gaseous Cu(PMe3), name: (trimethylphosphine)copper | ωB97X-D3(BJ) | zero point energy (ZPE) 3.124 eV
gaseous SiHCl2Br⁺, doublet, cation of: bromodichlorosilane | ωB97X-D3(BJ) | zero point energy (ZPE) 0.364 eV | lowest harmonic vibrational frequency 127 1/cm | largest harmonic wavenumber 2384 1/cm
gaseous AsClBr⁻, singlet, anion of: bromochloroarsenic | ωB97X-D3(BJ) (remark: a ground state's spin is unsure) | zero point energy (ZPE) 0.045 eV
gaseous CoH2F⁻, quartet, anion of: fluorodihydridocobalt | ωB97X-D3(BJ) (remark: a structure keeps a stray imaginary mode) | zero point energy (ZPE) 0.265 eV
gaseous Ni(C2H4), name: (ethylene)nickel | ωB97X-D3(BJ) | zero point energy (ZPE) 1.438 eV | lowest harmonic vibrational frequency 495 1/cm | largest harmonic wavenumber 3194 1/cm
gaseous FeCp(SiH3)(CO)2⁺, doublet, cation of: dicarbonyl(cyclopentadienyl)(silyl)iron | ωB97X-D3(BJ) | zero point energy (ZPE) 3.546 eV
gaseous MgS⁻, doublet, anion of: magnesium monosulfide | ωB97X-D3(BJ) | zero point energy (ZPE) 0.032 eV | ω$_e$ 508 1/cm
gaseous AsO⁺, singlet, cation of: arsenic monoxide | ωB97X-D3(BJ) | zero point energy (ZPE) 0.075 eV | ω$_e$ 1217 1/cm
gaseous SiF(NH2)⁻, doublet, anion of: amidofluorosilicon | ωB97X-D3(BJ) (remark: the ion is at best metastable) | zero point energy (ZPE) 0.724 eV | lowest harmonic vibrational frequency 145 1/cm | largest harmonic wavenumber 3578 1/cm
gaseous ZnEt(OH), name: ethyl(hydroxo)zinc | ωB97X-D3(BJ) | zero point energy (ZPE) 2.117 eV
gaseous TaCl2(OH), name: dichloro(hydroxo)tantalum | ωB97X-D3(BJ) (remark: a ground state's spin is unsure) | zero point energy (ZPE) 0.395 eV | lowest harmonic vibrational frequency 87 1/cm | largest harmonic wavenumber 4003 1/cm
gaseous W(CO)4(CNMe)⁻, doublet, anion of: tetracarbonyl(methyl isocyanide)tungsten | ωB97X-D3(BJ) | zero point energy (ZPE) 2.156 eV
gaseous Y(OH)3⁺, doublet, cation of: trihydroxoyttrium | ωB97X-D3(BJ) | zero point energy (ZPE) 1.011 eV | lowest harmonic vibrational frequency 99 1/cm | largest harmonic wavenumber 3948 1/cm
gaseous ZnClBr⁻, doublet, anion of: bromochlorozinc | ωB97X-D3(BJ) | zero point energy (ZPE) 0.037 eV
gaseous C2F5COF⁺, doublet, cation of: pentafluoropropionyl fluoride | ωB97X-D3(BJ) | zero point energy (ZPE) 1.011 eV
gaseous AsEt3⁺, doublet, cation of: triethylarsine | ωB97X-D3(BJ) | zero point energy (ZPE) 5.420 eV